LDA predicts that ordered In₀.₃Ga₀.₅Al₀.₂P₀.₆As₀.₄ (C2) has a CBM effective mass of 0.07 mₑ.
HSE06+D3 gives ordered ScOCl₀.₅Br₀.₅ (Pmm2) (remark: doubtful) a CBM effective mass of 1.65 mₑ.
HISS+SOC predicts that a sheet of W3Mo2S7Se3 (Cm) (2 layers) has a CBM effective mass of 0.30 mₑ.
r²SCAN+SOC gives lutetium thallium fluoride (Lu₂TlF₇) (Cmmm) a CBM effective mass of 1.33 mₑ.
PBEsol predicts that HgIn2PbBr4 (C2/m) has a CBM effective mass of 0.30 mₑ.
rev-vdW-DF2 gives ordered WS₁.₅Te₀.₅ (P2/m) a CBM effective mass of 0.56 mₑ.
r2SCAN gives post-perovskite calcium stannate a CBM effective mass of 0.35 mₑ.
rVV10 predicts that a 2D slab of scandium oxychloride (Pmmn) (number of layers: 1) has a CBM effective mass of 1.29 mₑ.
HSE06 predicts that zirconium palladium aluminum antimonide (Zr₂Pd₂AlSb) (I4̄2d) (remark: doubtful) has a CBM effective mass of 0.51 mₑ.
PBEsol gives Cs3AgF4 (Immm) a CBM effective mass of 0.61 mₑ.
N12-SX predicts that ordered CdSe₀.₅Te₀.₅ (I4̄2d) has a CBM effective mass of 0.10 mₑ.
LDA predicts that SnHgLi₂S₃Te (Cm) has a CBM effective mass of 0.16 mₑ.